Computed values

At the PET-MAD-S 1.6 (machine-learned potential) level, rhombohedral Co3PdGeSi3 in R3 shows an atomic volume of 11.8 Å³/atom.